HISS gives K2AgCuF6 in I4/mmm a DOS near EF (about ±0.4 eV) of 0.204 states/eV per atom. HSE06 predicts that TlHgGaF6 in P312 has a lattice constant a of 5.748 Å and a cell length c of 5.848 Å. N12-SX gives KLi2As in Pmmn a calculated largest energy gap near the Fermi level of 1.341 eV and a calculated E_LUMO − E_HOMO of 1.341 eV. r2SCAN predicts that the (110) HfZr2Cu surface in P4/mmm (11.1 Å thick layer) has a WF of 3.84 eV. PET-OMat-S (machine-learned potential) predicts that a neutral Ni vacancy (next to 4 Mo and 8 Pt) in MoPt4Ni3 in C2/m (32-atom cell, from the pure elements) has a formation energy E_f of 1.36 eV. r2SCAN gives the (010) Nb5Cr surface in Cmmm (20.0 Å thick layer) a mean NN distance of 2.674 Å, a z_max − z_min of the slab's atomic positions of 17.77 Å and a smallest interatomic separation of 2.564 Å. PBEsol predicts that the (11-20) ordered Mg0.25Hg0.75Se0.25Te0.75 surface in R3m (9.1 Å thick layer) has a calculated minimum direct band gap of 0.908 eV. MS0 predicts that the (100) surface of ScIn2AlN4 in I-4 (9.6 Å film) has an ionization energy of 5.25 eV. r2SCAN predicts that Ga substituting for Sb (6-fold site) in KV3Sb5 in P6/mmm (1 in 15) has a substitution energy of -0.15 eV. HSE06 gives the (100) ZrPd3 surface in I4/mmm (7.9 Å thick layer) a DOS near EF (about ±0.2 eV) of 0.233 states/eV per atom. HSE06+BSE predicts that an atomically thin sheet of ScTeI in P3m1 (1-layer) has an EB of the lowest-lying direct exciton of 0.901 eV and an optical gap (lowest bright exciton) of 1.816 eV. PBEsol gives a neutral vacancy on the Ru sublattice (V_Ru) in Ti3RuCu2 in P4/mmm (simulation box of 24 atoms) a DOS near EF (about ±0.4 eV) of 1.103 states/eV per atom, a spin polarization near the Fermi level of 0.68 % and a maximum spin magnetic moment on a single atom of 0.412 μB. rVV10 gives YInSe3 in R3m a K0 of 36 GPa. PBEsol+DMFT gives a neutral Co-on-Mn antisite defect (Co_Mn) in MnCo4In in F-43m (simulation box of 24 atoms) a largest persistent d-electron local moment in the paramagnet of 3.720 μB and a largest instantaneous d-shell magnetic moment of 3.845 μB. r2SCAN+rVV10 gives the (100) Rb2MnHgCl6 surface in Fm-3m (14.4 Å thick layer) (remark: not the ground state) a surface energy of 0.36 J m-2. LDA+U predicts that ordered KNa0.5Li1.5NiO2 in C222 has a net magnetization of 0.17 Bohr magnetons per atom. PBEsol gives a neutral vacancy on the Zn sublattice (V_Zn) (site 1 of 4) in YPd4Zn8 in C2/m (26-atom cell, μi = μi(pure element)) a formation energy E_f of 1.08 eV. HISS gives the (100) CsAuS surface in Cmcm (10.4 Å thick layer) (remark: doubtful: the k-mesh, or the interpolation on it, may be too coarse) a conduction band minimum below the vacuum level of 1.71 eV. LDA predicts that ordered InP0.125As0.375Sb0.5 in Pmm2 has a formation energy per atom of -0.12 eV atom⁻¹. SevenNet-l3i5 (machine-learned potential) gives F-site Cl (Cl_F) in potassium tetrafluoropalladate(II) (K2PdF4) in P4/mmm (site fraction 1/16) a substitution energy of 1.57 eV. HSE06 predicts that the (001) NbAu2 surface in I4/mmm (12.1 Å thick layer) (remark: doubtful) has a WF of 4.22 eV. HSE06 gives ordered W0.5Mo0.5STe in R3m a calculated largest energy gap near the Fermi level of 0.645 eV and a calculated E_LUMO − E_HOMO of 0.645 eV. r2SCAN predicts that BaCaPtAl in R3m has a DOS near EF (about ±0.4 eV) of 0.869 states/eV per atom. r2SCAN gives Ge-site Bi (Bi_Ge) (9-fold site) in Ca5Ge3H in Fmmm (site fraction 1/12) a substitution energy of -0.49 eV.